DFT results

the transition state of the gas-phase ligand exchange SnCl4 + BBr3 → SnBrCl3 + BBr2Cl, singlet path by ωB97X-D3(BJ) -> d(Sn–Cl) of the breaking bond 2.50 angstrom, Mayer bond order of the scissile tin–chlorine bond 0.60, d(B–Br) of the breaking bond 2.08 angstrom, Mayer bond order of the scissile boron–bromine bond 0.87, incipient Sn–Br bond distance 2.68 angstrom, forming-bond Sn-Br Mayer BO 0.59
the reactant complex of the gas-phase protolysis Sn(OH)3Cl + H2O → Sn(OH)4 + HCl, singlet by ωB97X-D3(BJ) -> distance between the Sn and Cl atoms whose bond is broken in the reaction 2.30 angstrom, Mayer bond order of the Sn–Cl bond broken in the reaction 0.98, distance between the H and O atoms whose bond is broken in the reaction 0.97 angstrom, Mayer bond order of the H–O bond broken in the reaction 0.95, Sn-O internuclear distance for the bond formed in going from reactants to products 2.35 angstrom, Mayer bond index of the Sn-O bond that the reaction creates 0.40